Computed values

Calculations on monoclinic HfZr<sub>4</sub>N (C2/c) with DFT (r2SCAN) yield a surface energy of the lowest termination of the easiest face of 1.85 J/m².
Calculations on orthorhombic Ti<sub>2</sub>Be<sub>2</sub>Ga (Cmmm) with DFT (r2SCAN) yield a surface energy of the lowest termination of the easiest face of 1.70 J/m².